Calculated properties

Mn3Ag0.25Cu0.75N in No. 221, chemically disordered alloy; r2SCAN; average Mn–Ag nearest-neighbor distance 2.83 Å; average Mn–Cu nearest-neighbor distance 2.79 Å